Calculated properties

r²SCAN, against HSE06's band edges predicts that the Fe(i) defect in monoclinic Al7BN8 (space group No. 8) has a defect donor level below the conduction band edge of 2.12 eV, an acceptor level above the VBM of 4.39 eV and a deepest defect level measured from the nearest band edge of 2.12 eV.
r²SCAN predicts that the (001) face of tetragonal hafnium titanium nitride (HfTiN2) (space group No. 123) has a r²SCAN adsorption energy E_ads of molecularly adsorbed H2O of -0.72 eV.
r²SCAN gives the Va(Zn)⁰ defect in orthorhombic zirconium titanium zinc nitride (ZrTiZnN) (space group No. 63) (Zn-rich) an energy of formation of 2.1 eV.
r²SCAN with independent particles and r²SCAN's gap gives lenaite (silver iron disulfide) (gap: own, wavelength: 589, thickness: 500) a spread of the absorption onset energy E_onset between polarisations of 0.00 eV, an optical absorption coefficient α at 589 nm of 51.32 per μm, a maximum theoretical power conversion efficiency (PCE) of a solar absorber layer 500 nm thick of 19.1 % and a high-frequency dielectric constant ε∞ in the independent-particle approximation of 11.94.
r²SCAN predicts that the (102) face of tetragonal terbium palladium germanide (Tb2Pd5Ge2) (space group No. 123) has a surface energy γ of 1.3 J m-2.
r²SCAN gives InAl2P3 (space group Cc) a net spin moment of 0.0 μB per atom.
GGA-PBEsol predicts that L21 Ni2TiGa has an elastic shear modulus of 54 GPa and an elastic modulus (E) of 149 GPa.
r²SCAN+U gives the (103) face of orthorhombic magnesium nickel oxide (MgNi2O3) (space group No. 71) a surface energy γ of 1.1 J m-2.